First-principles data

C6H18B3Cl6N3Pb3 (R3c, rhombohedral) by LAK (remark: doubtful: it includes the strain energy of another functional's geometry) -> heat of formation -0.48 eV/atom
Hf3MoC3N (Amm2, orthorhombic) by PET-MAD-S 1.6 (machine-learned potential) -> heat of formation -1.08 eV/atom